First-principles data

compound, symmetry, case, theory, remark, E_form [eV]
In3GaTeSe3, P3m1, "neutral In monovacancy (site 1 of 3), supercell size: 32 atoms, reference: pure elements", PBE+D3(BJ), doubtful, 2.34
AuBe5-type ZrNi5, F-43m, "neutral Ni-on-Zr antisite, 24-atom simulation cell, Zr-rich chemical potentials", r²SCAN+rVV10, doubtful: it includes the strain energy of another functional's geometry, 4.44
TiMoS4, P-6m2, "neutral S monovacancy (next to 3 Mo), supercell size: 24 atoms, reference: pure elements", PET-OMAD-S (machine-learned potential), doubtful: it includes the strain energy of another functional's geometry, 3.28
Mo2SSeTe2, P3m1, "neutral Te monovacancy (site 2 of 2), supercell size: 24 atoms, reference: pure elements", PBE+D3(BJ), -, 2.53
Ga4AlAs2Sb3, R3m, "neutral As monovacancy (next to 1 Al and 3 Ga), supercell size: 30 atoms, reference: pure elements", DFT-PBE, -, 2.74
HfZr7N8, C2/m, "neutral Zr monovacancy (site 4 of 4), supercell size: 32 atoms, reference: pure elements", r²SCAN+D3(BJ)-ATM, doubtful: it includes the strain energy of another functional's geometry, 2.52
cubic AlP, -, "neutral P monovacancy, 32-atom simulation cell, P-rich chemical potentials", DFT (LDA), doubtful: it includes the strain energy of another functional's geometry, 4.72
TaWMo2N4, P3m1, "neutral Mo-on-W antisite, supercell size: 32 atoms, reference: pure elements", DFT-PBE, doubtful: it includes the strain energy of another functional's geometry, -0.27
CoAl5, P2/m, "neutral Al monovacancy (next to 8 Al and 4 Co), 36-atom simulation cell, Al-rich chemical potentials", DFT (LDA), doubtful: it includes the strain energy of another functional's geometry, 0.78
LiSbBr4, R-3m, "neutral Br monovacancy (next to 3 Li), supercell size: 24 atoms, reference: pure elements", PET-OMat-S+D3(BJ) (machine-learned potential), -, -2.59
Ba4As3, I-43d, "neutral As monovacancy, 28-atom simulation cell, As-rich chemical potentials", DFT-PBEsol, -, 0.38
MoSeTe, P-6m2, "neutral native Mo interstitial, supercell size: 24 atoms, reference: pure elements", PET-OMat-S (machine-learned potential), doubtful: it includes the strain energy of another functional's geometry, 2.82
θ-Al2O3, -, "neutral native O interstitial, 30-atom simulation cell, O-rich chemical potentials", SevenNet-0 (machine-learned potential), -, 2.36
ZnSiO3, Cm, "neutral Si-on-Zn antisite (site 2 of 2), supercell size: 30 atoms, reference: pure elements", DFT-PBEsol, -, -1.26
In2AlGaAs3Sb, Pm, "neutral Sb monovacancy, supercell size: 32 atoms, reference: pure elements", DFT-r2SCAN, -, 1.96
MnNiF4, Cmmm, "neutral F vacancy (next to 1 Mn and 2 Ni), 24-atom cell, from the pure elements", DFT-PBEsol, not the ground state, 4.01